Computed values

RhInGe (P4/nmm), no spin
functional: r2SCAN+rVV10
volume: 18 Å³/atom

AlPO₄ (ATO, 360 K, 2.5 bar)
functional: PBE-D3(BJ)
energy above the quartz form: 8.06 kJ/mol per T